Calculated properties

| Compound | Symmetry | System | Functional | Remark | Result | observed |
|---|---|---|---|---|---|---|
| cubic Ba1 Ca1 O6 Ti1 Zr1 | F-43m, cubic | using the BaPbZrTiO6 cell parameters | HSE06 hybrid DFT | - | theoretical E_gap 3.9 eV | - |
| monoclinic ordered In0.75Al0.25N | Pm, monoclinic | - | r2SCAN meta-GGA | - | volume per atom 14 Å3/atom | - |
| Sr2HfGeO6 | Fm-3m | - | PBEsol+U | - | volume per atom 12 Å3/atom | - |
| 51R-silicon carbide | R3m, rhombohedral | - | LAK | - | theoretical E_gap 2.8 eV | SiC (α (mainly 6H), P63mc): band gap 2.86 eV (298 K) |
| alpha-silicon nitride | - | uniaxial [0001] strain of -0.5% | DFT (PBEsol) | - | cell length a 7.783 angstrom; cell length c 5.607 angstrom; crystallographic density Dx 3.168 g/cm3; mean nearest-neighbour distance 1.730 angstrom; d_min(Si–first shell) 1.724 angstrom; longest Si–neighbour distance in the first coordination sphere 1.751 angstrom | unstrained Si3N4 (α, P31c): a = 7.748 Å (X-ray diffraction), density 3.19 g/cm³ |
| monoclinic O5 Sn1 W1 | Pm, monoclinic | +1.5% shear deformation between [001] and [010] | DFT (PBEsol) | - | hole effective mass mh* harmonically averaged over directions 2.132 m₀; stress in shear 0.656 GPa | - |
| Mg2PBr | R3m | -3% biaxial strain in the (11-20) plane | SevenNet-0 (machine-learned potential) | - | strain energy 6.065 meV atom⁻¹; mean in-plane normal stress in the tension-positive convention -1.207 GPa | - |
| tetragonal Ga2 S2 Te1 | I4_1md, tetragonal | P = 4 GPa | GW (G0W0 from PBE) | - | theoretical E_gap 2.6 eV | - |
| tetragonal Ba4 Bi1 Sb1 | I4mm, tetragonal | -3% (001) biaxial strain | DFT-LDA | doubtful | density of electronic states g(E) within roughly 0.2 eV on either side of the Fermi level 0.744 states/eV per atom | - |
| rhombohedral Fe1 In1 O3 | R32, rhombohedral | - | DFT (PBEsol) | not the ground state | total magnetic moment per atom 1.0 Bohr magnetons per atom | - |
| monoclinic ordered Zr0.25Ti0.75O2 | Pm, monoclinic | uniaxial [100] strain of +2% | DFT (PBEsol) | - | theoretical E_gap 2.8 eV | - |
| orthorhombic Be2 Cd2 Se3 Te1 | Pmm2, orthorhombic | - | GLLB-SC | - | theoretical E_gap 1.6 eV | - |
| orthorhombic ordered Sn0.2Si0.8C | Imm2, orthorhombic | -4.5% (001) biaxial strain | GFN1-xTB (tight binding) | - | strain energy 52.44 meV atom⁻¹; mean in-plane normal stress in the tension-positive convention -16.80 GPa | - |
| SnSeTe | - | sheet, on the lattice of MoSeTe | DFT (PBE) | doubtful | vacuum work function 5.4 eV | - |
| cubic Ni3 Pd1 | Fm-3m, cubic | P = 2.5 GPa | r2SCAN meta-GGA | - | theoretical E_gap 0.0 eV | - |
| In2GaPAs2 | Immm | - | PET-OMat-S (machine-learned potential) | - | bulk modulus B 60 GPa | - |